According to HSE, Ag2CuAu3I8 (space group C2) has a density of states within about 0.4 eV of the Fermi level of 0.548 states/eV per atom.